a-InGaZnO₄, In atom (bonded to 5 O and 1 H; to 5 O without the defect; 2.08 Å from the defect) at interstitial H (charge -1; as H on metal; nearest metals In at 2.1 Å, In at 2.1 Å, Zn at 2.7 Å, Ga at 2.7 Å and In at 2.7 Å)
functional: r²SCAN
remark: not checked against measurements; a learned potential made the glass; usually not the lowest form at this charge; without the cell's charged background, about 0.2 eV higher per unit of positive charge; with the core hole its sign may differ
initial-state chemical shift of the In 1s binding energy from its mean in the defect-free film: -0.05 eV
In 1s binding energy shift in the initial-state approximation, relative to the same atom without the defect: -0.30 eV